Calculated properties

* La2AlSi2 (space group No. 71), on the lattice of Y2AlSi2: r²SCAN+SOC density of states within about 0.2 eV of the Fermi energy 0.761 states/eV per atom
* RuNi3Al4 (space group No. 229): hybrid DFT (HSE06) density of states within about 0.2 eV of the Fermi energy 0.323 states/eV per atom
* FePtCu2 (space group No. 99): DFT (r2SCAN) density of states within about 0.2 eV of the Fermi energy 0.479 states/eV per atom, average electron speed at the Fermi level 5.464 10⁵ m/s, near-E_F spin polarization -40.68 %, highest spin moment of any atom 3.186 Bohr magnetons
* Zr4NiPd (space group No. 123): TM density of states within about 0.2 eV of the Fermi energy 0.827 states/eV per atom
* Pb2IrO3 (space group No. 71): r²SCAN-L density of states within about 0.2 eV of the Fermi energy 0.298 states/eV per atom
* Zr2C (space group P-3m1), on the lattice of Ta2C: DFT (r2SCAN) density of states within about 0.2 eV of the Fermi energy 0.658 states/eV per atom, average electron speed at the Fermi level 3.481 10⁵ m/s, directionally averaged bare plasma frequency 4.344 eV, intraband plasma energy for polarisation parallel to the basal plane 4.446 eV, Drude ħω_p (c-axis component) 4.132 eV, orientationally averaged ρλ figure of merit 10.62 10⁻¹⁶ Ω m²
* HfCoNiSi3 (space group No. 160), -1% biaxial strain in the (0001) plane: SCAN density of states within about 0.2 eV of the Fermi energy 0.315 states/eV per atom
* Ta2NbRu (space group No. 123), -1.5% biaxial strain in the (100) plane: hybrid DFT (HSE06) density of states within about 0.2 eV of the Fermi energy 0.392 states/eV per atom, average electron speed at the Fermi level 6.690 10⁵ m/s, strain energy per atom 9.185 meV/atom, average of the two in-plane principal stresses (tension taken as positive) -5.992 GPa
* TaRuIrRh (space group Pmmm): HISS+SOC density of states within about 0.2 eV of the Fermi energy 0.386 states/eV per atom, average electron speed at the Fermi level 6.928 10⁵ m/s
* LiCaRuGa3 (space group No. 160), +1.5% biaxial strain in the (0001) plane: DFT (LDA) density of states within about 0.2 eV of the Fermi energy 0.645 states/eV per atom
* ScNiSn (space group No. 216): DFT (PBEsol) density of states within about 0.2 eV of the Fermi energy 1.059 states/eV per atom, average electron speed at the Fermi level 2.853 10⁵ m/s, Voigt–Reuss–Hill shear modulus 45.36 GPa, E_Hill 119.1 GPa, C11 189.0 GPa, C12 64.17 GPa
* NaPd3B (space group No. 191): DFT (r2SCAN) density of states within about 0.2 eV of the Fermi energy 0.194 states/eV per atom
* Zr4SnC2As (space group No. 187): DFT (PBEsol) (remark: doubtful: the average over energy may be far from the value at the Fermi level itself, and can even change the other way) density of states within about 0.2 eV of the Fermi energy 0.294 states/eV per atom
* Pt2S2SeTe (space group No. 6), +0.75% shear strain between [010] and [100]: rVV10 density of states within about 0.2 eV of the Fermi energy 0.243 states/eV per atom, strain energy per atom 0.116 meV/atom, shear stress 0.231 GPa
* Sc2AuGa3 (space group No. 156): DFT (PBEsol) density of states within about 0.2 eV of the Fermi energy 0.281 states/eV per atom, Voigt–Reuss–Hill shear modulus 57.08 GPa, E_Hill 143.3 GPa, C11 189.1 GPa, C12 92.09 GPa, C13 51.51 GPa
* LaPdMnGe2 (space group I-4m2), -1% biaxial strain in the (110) plane: DFT (PBEsol) density of states within about 0.2 eV of the Fermi energy 0.513 states/eV per atom, near-E_F spin polarization -2.56 %, highest spin moment of any atom 3.324 Bohr magnetons, strain energy per atom 2.058 meV/atom, average of the two in-plane principal stresses (tension taken as positive) -1.793 GPa
* TiIr2Cu (space group No. 139): TM density of states within about 0.2 eV of the Fermi energy 0.865 states/eV per atom, average electron speed at the Fermi level 3.635 10⁵ m/s
* WMoTiC3 (space group P-6): BLYP density of states within about 0.2 eV of the Fermi energy 0.715 states/eV per atom
* MoNbRuCu (space group P2/m), on the lattice of TaNbRuCu: optB88-vdW density of states within about 0.2 eV of the Fermi energy 0.860 states/eV per atom, average electron speed at the Fermi level 3.976 10⁵ m/s
* MgIr2Sn2 (space group No. 164): hybrid DFT (HSE06) density of states within about 0.2 eV of the Fermi energy 0.312 states/eV per atom, Voigt–Reuss–Hill shear modulus 59.62 GPa, E_Hill 157.2 GPa, C11 204.2 GPa, C12 97.38 GPa, C13 101.6 GPa
* Y2In2S (space group No. 166): vdW-DF2 density of states within about 0.2 eV of the Fermi energy 0.683 states/eV per atom
* TiOs2Pb (space group No. 225): DFT (PBEsol) density of states within about 0.2 eV of the Fermi energy 0.207 states/eV per atom, average electron speed at the Fermi level 2.067 10⁵ m/s, Voigt–Reuss–Hill shear modulus 94.91 GPa, E_Hill 250.9 GPa, C11 350.1 GPa, C12 177.6 GPa
* Sc2Pt4Cu2B (space group I4/mmm): MS1 density of states within about 0.2 eV of the Fermi energy 0.487 states/eV per atom
* Zn5Cu4 (space group No. 139), on the lattice of Au5Cu4: DFT (r2SCAN) density of states within about 0.2 eV of the Fermi energy 0.243 states/eV per atom
* LiNbO3-type TiFeO3: MS1 density of states within about 0.2 eV of the Fermi energy 0.497 states/eV per atom, highest spin moment of any atom 3.600 Bohr magnetons [observed: TiFeO3 (R-3): ordered moment = 4 μB (for Fe, approximate, neutron diffraction)]
* SnMoGe2 (space group No. 26): DFT (PBEsol) density of states within about 0.2 eV of the Fermi energy 0.302 states/eV per atom
* Co4Al3Ge (space group No. 123), -3% biaxial strain in the (001) plane: PBEsol+SOC density of states within about 0.2 eV of the Fermi energy 0.557 states/eV per atom, highest spin moment of any atom 0.326 Bohr magnetons, largest absolute orbital contribution to an atom's magnetic moment 0.009 Bohr magnetons
* A15 Mo3Sn (space group Pm-3n), -2% biaxial strain in the (001) plane: DFT (LDA) density of states within about 0.2 eV of the Fermi energy 0.598 states/eV per atom
* LiRu2B2 (space group P4/mbm): DFT (LDA) density of states within about 0.2 eV of the Fermi energy 0.439 states/eV per atom
* CaTiNbIr2 (space group No. 119): vdW-DF-C09 density of states within about 0.2 eV of the Fermi energy 0.605 states/eV per atom
* Zr2S3Te (space group P3m1): hybrid DFT (HSE06) density of states within about 0.2 eV of the Fermi energy 0.144 states/eV per atom
* Ta2NbTi3C3 (space group No. 156), on the lattice of Ta2NbMo3C3: WC density of states within about 0.2 eV of the Fermi energy 0.992 states/eV per atom